| Compound | Symmetry | Functional | Result |
|---|---|---|---|
| NpCuF6 | I4/m | r2SCAN meta-GGA | conduction-band effective mass parallel to the ab plane 3.0 m₀ |
| Cu2BaGeSe4 | P3_121 | r2SCAN+rVV10 | conduction-band effective mass parallel to the ab plane 0.14 m₀; effective electron mass in the c direction 0.17 m₀ |
| IrRbCs2O4 | I-4m2 | r2SCAN meta-GGA | conduction-band effective mass parallel to the ab plane 2.0 m₀; effective electron mass in the c direction 2.6 m₀ |
| PbCo2As2O8 | R-3 | r2SCAN+U | conduction-band effective mass parallel to the ab plane 0.62 m₀; effective electron mass in the c direction 0.83 m₀ |
| V4KO8 | C2/m | r2SCAN+U | effective mass of electrons along the crystallographic b axis 2.3 m₀; electron effective mass along a 3.0 m₀; effective electron mass in the c direction 26 m₀ |
| VAl2Cl8 | C2/c | r2SCAN+U+rVV10 | effective mass of electrons along the crystallographic b axis 4.9 m₀ |
| V3NaO6 | P-1 | r2SCAN+U | me* at 11° from a 9.3 m₀; electron effective mass at 12° from the c axis 16 m₀; electron effective mass m* along a direction tilted 4° from the reciprocal axis b* 43 m₀ |
| manganese(III) phosphate | C2/c | r2SCAN+U | effective mass of electrons along the crystallographic b axis 0.82 m₀; electron effective mass along a direction 3° from [101] 1.0 m₀; electron effective mass along a direction 9° from [10−1] 6.6 m₀ |
| C12H10B2N2O2 | P2_1/c | r2SCAN+rVV10 | effective mass of electrons along the crystallographic b axis 1.5 m₀; mn* at 6° to the bc-plane normal 10 m₀; electron effective mass at 6° from the c axis 15 m₀ |
| MnZn4S5 | Cm | r2SCAN meta-GGA | effective mass of electrons along the crystallographic b axis 0.25 m₀; electron effective mass along a direction 17° from [101] 0.28 m₀; electron effective mass along a direction 2° from [10−1] 0.32 m₀ |
| Pb2Rb3Br3Cl4 | Imm2 | r2SCAN+rVV10 | electron effective mass along a 0.14 m₀; effective electron mass in the c direction 1.0 m₀ |
| V3CoO8 | Iba2 | r2SCAN+U | effective mass of electrons along the crystallographic b axis 4.8 m₀; electron effective mass along a 5.9 m₀; effective electron mass in the c direction 7.7 m₀ |